Computed values

[r2SCAN meta-GGA] orthorhombic Sc4IrTe (Pnma, #62): electrons per atom (filled shells, Te 5p) = 4.6, band centre from the Fermi level (filled shells, Te 5p) = -4.48 eV
[r2SCAN meta-GGA] monoclinic Hf2W2C3 (C2/m, #12): bulk modulus = 225 GPa
[r2SCAN meta-GGA] NaYbGeO4 (Pnma): density = 5.89 g/cm³
[r2SCAN+U] orthorhombic Ni5CrO4(BO3)2 (Pmc21, #26): magnetisation = 0.28 T, spin polarisation at Fermi level = 100 %
[r2SCAN meta-GGA] SrMg2Cu2 (C2/m): states at the Fermi level = 0.47 per eV per atom
[r2SCAN meta-GGA] Sc2S3 (R-3c): elastic constant (C11) = 134 GPa, elastic constant (C12) = 66.4 GPa, elastic constant (C13) = 63.1 GPa, elastic constant (C33) = 136 GPa, elastic constant (C44) = 46.7 GPa, elastic constant (C14) = -5.0 GPa
[r2SCAN meta-GGA] orthorhombic Rh3Pd2Ga3 (Immm, #71): mean Bader charge (Rh) = -0.53 e, mean Bader charge (Pd) = -0.24 e, mean Bader charge (Ga) = 0.69 e
[r2SCAN+rVV10] triclinic C20H18F4N2NiO6 (P-1, #2): quadrupole coupling size (Ni) = 11.9 MHz, highest NQR line (Ni) = 5.99 MHz
[r2SCAN meta-GGA] hexagonal Ti6NiS2 (P-62m, #189) (remark: metallic, and in good metals electrons carry most of the heat): bulk over shear modulus = 1.73, longitudinal sound speed = 7.26 km/s, transverse sound speed = 4.15 km/s, mean sound speed = 4.61 km/s, Debye temperature = 563 K, minimum lattice thermal conductivity = 1.5 W/(m K)
[r2SCAN meta-GGA] YbAg (Pnma): calculated band gap = 0.00 eV
[HSE06 hybrid DFT] hexagonal BaPdTe (P63/mmc, #194): calculated band gap = 0.65 eV
[r2SCAN meta-GGA] cubic SrCu4Ag (F-43m, #216): mean Bader basin volume (Sr) = 15.9 Å³, mean Bader basin volume (Cu) = 14.9 Å³, mean Bader basin volume (Ag) = 20.5 Å³
[r2SCAN meta-GGA] rhombohedral CaLa2TiO6 (R-3, #148): mean Bader charge (Ca) = 1.54 e, mean Bader charge (La) = 2.12 e, mean Bader charge (Ti) = 2.34 e, mean Bader charge (O) = -1.35 e
[r2SCAN meta-GGA] rhombohedral Ca3Au2Al7 (R-3m, #166): interband ε2 (0.5 eV) = 87, interband ε2 (0.75 eV) = 50, interband ε2 (1 eV) = 34, interband ε2 (1.25 eV) = 29, interband ε2 (1.5 eV) = 22, interband ε2 (2 eV) = 19
[r2SCAN+SOC] orthorhombic CoTaS4 (Pmn21, #31): r2SCAN gap with the coupling = 0.21 eV
[r2SCAN+rVV10] CeErSe3 (Cmcm): effective density of valence states at 300 K = 2.1e+20 per cm³, distance to the next valence band of its spin = 0.00 eV, distance to the valence top of the other spin = 0.50 eV
[r2SCAN meta-GGA] Ca5Ag4Au (P4/mmm) (remark: metallic, and in good metals electrons carry most of the heat): bulk over shear modulus = 2.56, longitudinal sound speed = 3.42 km/s, transverse sound speed = 1.73 km/s, mean sound speed = 1.94 km/s, Debye temperature = 198 K, minimum lattice thermal conductivity = 0.45 W/(m K)
[r2SCAN meta-GGA] FeCo3N (Pm-3m): nearest neighbours (Co–N) = 1.86 Å, nearest neighbours (Fe–Co) = 2.63 Å
[r2SCAN meta-GGA] La2Co7 (P63/mmc): magnetisation = 0.81 T, spin polarisation at Fermi level = -67 %; vs expt.: saturation moment per atom = 0.733 μB
[r2SCAN meta-GGA] monoclinic RbZn2P3O10 (C2/c, #15): electrons per atom (filled shells, O 2p) = 5.1, band centre from the valence band top (filled shells, O 2p) = -2.95 eV
[r2SCAN+rVV10] trigonal Mn2TiS6 (P-3m1, #164): net magnetic moment = 0.67 μB/atom
[r2SCAN meta-GGA] hexagonal Ta4Fe3 (P6/mmm, #191): nearest neighbours (Fe–Fe) = 2.44 Å, nearest neighbours (Ta–Ta) = 2.52 Å
[r2SCAN meta-GGA] monoclinic Ca2P2S6 (P21/c, #14): bulk over shear modulus = 1.84, longitudinal sound speed = 5.04 km/s, transverse sound speed = 2.83 km/s, mean sound speed = 3.15 km/s, Debye temperature = 334 K, minimum lattice thermal conductivity = 0.75 W/(m K)
[r2SCAN meta-GGA] orthorhombic Nb4B3C2 (Cmcm, #63): elastic constant (C11) = 529 GPa, elastic constant (C12) = 162 GPa, elastic constant (C13) = 183 GPa, elastic constant (C22) = 581 GPa, elastic constant (C23) = 138 GPa, elastic constant (C33) = 577 GPa
[r2SCAN meta-GGA] tetragonal Ba2CaB18 (P4/mmm, #123): permittivity at 633 nm (ε1) = 12, permittivity at 633 nm (ε2) = 0.95
[r2SCAN meta-GGA] tetragonal MgGa6Al (P4/mmm, #123): volume = 17.5 Å³/atom
[r2SCAN+U] trigonal SrNbV2O8 (P-3m1, #164): nearest neighbours (V–O) = 1.64 Å, nearest neighbours (Nb–O) = 1.99 Å, nearest neighbours (Sr–O) = 2.66 Å
[r2SCAN meta-GGA] tetragonal ZrCuP (P4/nmm, #129): field gradient Vzz (Zr) = 0.16 ×10²¹ V/m², field gradient's asymmetry (Zr) = 0.00, quadrupole coupling size (Zr) = 0.663 MHz, highest NQR line (Zr) = 0.199 MHz, field gradient Vzz (Cu) = 0.38 ×10²¹ V/m², field gradient's asymmetry (Cu) = 0.00
[r2SCAN meta-GGA] rhombohedral ThNF (R-3m, #166): bulk modulus = 147 GPa
[r2SCAN+U+rVV10] orthorhombic FeI2F2 (Cmmm, #65): sizes of spin moments (with spin-orbit coupling, Fe) = 3.60 μB, sizes of spin moments (with spin-orbit coupling, I) = 0.19 μB
[r2SCAN shifted to the HSE06 gap] orthorhombic Li7AuN2 (Cmmm, #65): refractive index at 589 nm (along a) = 4.63, refractive index at 589 nm (along b) = 4.80, refractive index at 589 nm (along c) = 3.25
[r2SCAN meta-GGA] hexagonal Rh2Sn3 (P63/mmc, #194): states at the Fermi level per eV per atom of its element (Rh 4d) = 0.35, states at the Fermi level per eV per atom of its element (Sn 5s) = 0.043, states at the Fermi level per eV per atom of its element (Sn 5p) = 0.24